Simulation summary

When the gas-phase ion-pair formation e⁻ + CH2=C=O → CO⁺ + CH2⁻ + e⁻ (parent molecule: ketene) is calculated with PBE0-D3(BJ)//ωB97X-D3(BJ) (remark: not checked against measurements), the 0 K thermochemical limit for the reaction is 17.05 eV.

We ran r2SCAN-D4//ωB97X-D3(BJ) on the gas-phase dissociative ionization e⁻ + Hacnac → CH3C(O)CHC(CH3)NH⁺ (rearranged) + CH3 + 2 e⁻ (parent molecule: 4-methylamino-3-penten-2-one) and found that its 0 K thermochemical limit for the reaction is 10.88 eV.

When the gas-phase ion-pair formation e⁻ + TMDSO → CH3SiH(O)CH3⁻ + SiHMe2⁺ + e⁻ (parent molecule: 1,1,3,3-tetramethyldisiloxane) is calculated with CCSD(T)//ωB97X-D3(BJ) (remark: not checked against measurements), the 0 K thermochemical limit for the reaction is 9.48 eV.

When the gas-phase dissociative electron attachment e⁻ + SiHMe2 → SiHMe⁻ + CH3 is calculated with PBE0-D3(BJ)//ωB97X-D3(BJ) (remark: not checked against measurements), the 0 K thermochemical limit for the reaction is 2.05 eV.

We ran r2SCAN-D4//ωB97X-D3(BJ) on the gas-phase dissociative ionization e⁻ + Al(tBu) → Al + tBu⁺ + 2 e⁻ (remark: not checked against measurements) and found that its 0 K thermochemical limit for the reaction is 8.92 eV.

We ran r2SCAN-D4//ωB97X-D3(BJ) on gas-phase negative ion formation via e⁻ + SF5Br → SF4Br + F⁻ (remark: not checked against measurements; a species has a lower, rearranged form) and found that its 0 K thermochemical limit for the reaction is 0.81 eV.

We ran ωB97M-V//ωB97X-D3(BJ) on the gas-phase dissociative electron attachment e⁻ + SnMe2(NH2)2 → SnMe2(NH2)⁻ + NH2 (remark: not checked against measurements) and found that its 0 K thermochemical limit for the reaction is 1.59 eV.

We ran B2GP-PLYP-D3(BJ)//ωB97X-D3(BJ) on the gas-phase dissociative electron attachment e⁻ + ZrEt4 → ZrEt3⁻ + C2H5 (remark: not checked against measurements) and found that its 0 K thermochemical limit for the reaction is 2.45 eV.

When the gas-phase dissociative electron attachment e⁻ + Ti(NHMe)4 → Ti(NHMe)3 + NHMe⁻ is calculated with B2GP-PLYP-D3(BJ)//ωB97X-D3(BJ) (remark: not checked against measurements), the 0 K thermochemical limit for the reaction is 3.29 eV.

When the IrCl2(NH2) + Cl⁺ + 2e⁻ channel in the electron ionization of gas-phase IrCl3(NH2) is calculated with CCSD(T)//ωB97X-D3(BJ) (remark: not checked against measurements), the 0 K thermochemical limit for the reaction is 15.22 eV.

When the gas-phase dissociative ionization e⁻ + Ir(EtCp)(CO) → Ir(EtCp) + CO⁺ + 2 e⁻ is calculated with ωB97M-V//ωB97X-D3(BJ) (remark: not checked against measurements; a ground state's spin is unsure), the 0 K thermochemical limit for the reaction is 17.00 eV.

When the gas-phase ion-pair formation e⁻ + GeCl3(OMe) → GeCl3⁻ + OCH3⁺ (rearranged) + e⁻ is calculated with ωB97M-V//ωB97X-D3(BJ) (remark: not checked against measurements), the 0 K thermochemical limit for the reaction is 6.87 eV.